DFT results

formula, symmetry, case, theory, result
Hg3MgZn3Se7, "P1, No. 1", -, HSE06, formation energy -0.70 eV per atom
TiMo3C2P2, "P3m1, No. 156", -, PBEsol, lowest zone-center optical phonon frequency (negative if imaginary) 104.7 cm^-1
CsRbH2Cl4, I422, -, r²SCAN, density ρ 2.641 g cm⁻³; mean nearest-neighbour distance 2.043 Å; unit cell dimension a 7.243 Å; c lattice constant 8.682 Å; mean bond length between the Cs site and its 8 nearest neighbours 3.504 Å
anti-NiAs-type niobium nitride, -, uniaxial [0001] strain of +0.8%, r²SCAN, "resistivity–mean free path product in the basal plane 30.44 10⁻¹⁶ Ω m²; ρ0 × λ (∥ c) 21.50 10⁻¹⁶ Ω m²; strain energy per atom 1.254 meV per atom; σ (uniaxial, tension positive) 4.861 GPa"